- Bi<sub>2</sub>CeCs<sub>3</sub>S<sub>6</sub> (space group #12): r2SCAN+rVV10 Cs 5p electron count per atom (filled states) 6.0, centroid of the occupied Cs 5p PDOS (E<sub>VBM</sub> = 0) -9.74 eV, Ce 5d electron count per atom (filled states) 1.7, Ce 4f electron count per atom (filled states) 1.2, centroid of the occupied Ce 4f PDOS (E<sub>VBM</sub> = 0) -0.29 eV, Bi 6s electron count per atom (filled states) 2.0
- AuCu<sub>2</sub>Ge<sub>4</sub> (space group #12): r2SCAN Cu 3d electron count per atom (filled states) 9.7, occupied Cu 3d band centre relative to E<sub>F</sub> -3.97 eV, Au 5d electron count per atom (filled states) 9.5, occupied Au 5d band centre relative to E<sub>F</sub> -5.32 eV, Ge 4s electron count per atom (filled states) 1.6, occupied Ge 4s band centre relative to E<sub>F</sub> -8.38 eV
- Li3Pb2Cl7 (space group Cmc21): r2SCAN+rVV10 Pb 6s electron count per atom (filled states) 2.0, centroid of the occupied Pb 6s PDOS (E<sub>VBM</sub> = 0) -5.82 eV, Pb 6p electron count per atom (filled states) 1.3, Cl 3p electron count per atom (filled states) 5.6, centroid of the occupied Cl 3p PDOS (E<sub>VBM</sub> = 0) -1.83 eV
- AlAu<sub>2</sub>Ba<sub>6</sub> (space group #71): r2SCAN Ba 5p electron count per atom (filled states) 6.0, occupied Ba 5p band centre relative to E<sub>F</sub> -14.45 eV, Au 5d electron count per atom (filled states) 9.8, occupied Au 5d band centre relative to E<sub>F</sub> -4.65 eV, Al 3p electron count per atom (filled states) 3.3, occupied Al 3p band centre relative to E<sub>F</sub> -0.77 eV
- LiPrPtSn (space group #216): r2SCAN Pr 5d electron count per atom (filled states) 2.6, centroid of the occupied Pr 5d PDOS (E<sub>VBM</sub> = 0) -2.17 eV, Pt 5d electron count per atom (filled states) 9.0, centroid of the occupied Pt 5d PDOS (E<sub>VBM</sub> = 0) -3.04 eV, Sn 5s electron count per atom (filled states) 1.4, centroid of the occupied Sn 5s PDOS (E<sub>VBM</sub> = 0) -7.50 eV
- Ca2Ni3PdAs4 (space group P-4m2): r2SCAN Ni 3d electron count per atom (filled states) 8.9, occupied Ni 3d band centre relative to E<sub>F</sub> -2.02 eV, Pd 4d electron count per atom (filled states) 9.3, occupied Pd 4d band centre relative to E<sub>F</sub> -3.55 eV, As 4s electron count per atom (filled states) 1.7, occupied As 4s band centre relative to E<sub>F</sub> -11.58 eV
- Bi<sub>3</sub>FO<sub>4</sub> (space group #13): r2SCAN F 2p electron count per atom (filled states) 5.7, centroid of the occupied F 2p PDOS (E<sub>VBM</sub> = 0) -3.65 eV
- C7H5BiMoO2 (space group C2/c): r2SCAN+rVV10 Bi 6s electron count per atom (filled states) 1.8, centroid of the occupied Bi 6s PDOS (E<sub>VBM</sub> = 0) -9.90 eV, Bi 6p electron count per atom (filled states) 3.0, centroid of the occupied Bi 6p PDOS (E<sub>VBM</sub> = 0) -1.35 eV, O 2p electron count per atom (filled states) 4.5, centroid of the occupied O 2p PDOS (E<sub>VBM</sub> = 0) -6.46 eV